First-principles data

According to DFT (r2SCAN), NaPtPS4 [I4/mcm] has an energy above hull of 12 meV/atom, a cohesive energy of 3.80 eV/atom, a density of 3.76 g/cm³ and a formation energy with spin-orbit coupling of -0.655 eV/atom.

At the hybrid DFT (HSE06) level, monoclinic yttrium osmium oxide (Y₅Os₂O₁₂) [C2/m, No. 12] shows a calculated band gap of 1.42 eV.

According to DFT (r2SCAN), triclinic Ru₄Rh₇Pt intermetallic [P1̄, No. 2] has a mean Bader basin volume (Ru) of 13.4 Å³, a mean Bader basin volume (Rh) of 13.7 Å³ and a mean Bader basin volume (Pt) of 15.8 Å³.

According to DFT (r2SCAN), tetragonal V₂MnRh intermetallic [P4/mmm, No. 123] has a nearest neighbours (V–Mn) of 2.56 Å and a nearest neighbours (V–Rh) of 2.64 Å.

At the r2SCAN+U+rVV10 shifted to the HSE06 gap level, trigonal thallium lead manganese chloride (TlPbMn₂Cl₈) [P3̄, No. 147] shows a refractive index at 589 nm (across c) of 1.78 and a refractive index at 589 nm (along c) of 1.53.

According to DFT (r2SCAN), rhombohedral radium nickel hydride (RaNiH₆) [R3̄m, No. 166] has an electrons per atom (filled shells, Ni 3d) of 8.7, a band centre from the valence band top (filled shells, Ni 3d) of -1.21 eV, an electrons per atom (filled shells, H 1s) of 1.3 and a band centre from the valence band top (filled shells, H 1s) of -1.77 eV.

At the DFT (r2SCAN) level, monoclinic yttrium indium gallium sulfide (YInGa₂S₆) [C2/c, No. 15] shows an elastic constant (C46) of 5.0 GPa.

At the r2SCAN+rVV10 level, monoclinic C₁₂H₁₄Cl₂N₂Sn [P2₁/c, No. 14] shows a formation energy of -0.15 eV/atom.

At the DFT (r2SCAN) level, orthorhombic Cu₃SeS [Ama2, No. 40] shows an interband ε2 (0.5 eV) of 28, an interband ε2 (0.75 eV) of 11, an interband ε2 (1 eV) of 6.2, an interband ε2 (1.25 eV) of 3.5, an interband ε2 (1.5 eV) of 2.1 and an interband ε2 (2 eV) of 1.0.

At the r2SCAN+rVV10 level, rhombohedral potassium cerium promethium sulfide (K₄Ce₃PmS₈) [R3̄m, No. 166] shows a site moments without the 4f moments of Pm (Ce) of 0.99 μB.

According to r2SCAN+rVV10, C21H19N3O4 [P1] has an elastic constant (C11) of 19.4 GPa, an elastic constant (C12) of 9.8 GPa, an elastic constant (C13) of 11.2 GPa, an elastic constant (C22) of 21.4 GPa, an elastic constant (C23) of 14.2 GPa and an elastic constant (C33) of 17.0 GPa.

At the DFT (r2SCAN) level, AcPtPuO6 [P-31c] shows an electron density of states mass of 19 m_e, an effective density of conduction states at 300 K of 2.1e+21 per cm³, a distance to the next conduction band of its spin of 0.00 eV, a distance to the conduction bottom of the other spin of 0.94 eV, a hole mass of 12 m_e and a hole density of states mass of 9.8 m_e.

According to DFT (r2SCAN), orthorhombic cesium metaperiodate [Pnma, No. 62] has an electrons per atom (filled shells, Cs 5p) of 6.0, a band centre from the valence band top (filled shells, Cs 5p) of -4.75 eV, an electrons per atom (filled shells, I 5p) of 1.6, a band centre from the valence band top (filled shells, I 5p) of -4.29 eV, an electrons per atom (filled shells, O 2p) of 4.9 and a band centre from the valence band top (filled shells, O 2p) of -1.30 eV.

At the r2SCAN+rVV10 level, triclinic C₁₂H₉ClMnN₈ [P1̄, No. 2] shows an electron density of states mass of 7.2 m_e, an effective density of conduction states at 300 K of 4.8e+20 per cm³, a distance to the next conduction band of its spin of 0.05 eV, a hole density of states mass of 14 m_e, an effective density of valence states at 300 K of 1.3e+21 per cm³ and a distance to the next valence band of its spin of 0.23 eV.

According to DFT (r2SCAN), tetragonal FeRhAu₂ intermetallic [P4mm, No. 99] has a states at the Fermi level of 0.44 per eV per atom.

At the DFT (r2SCAN) level, cubic YScRhPd intermetallic [F4̄3m, No. 216] shows an interband ε2 (3 eV) of 7.9 and an interband ε2 (5 eV) of 11.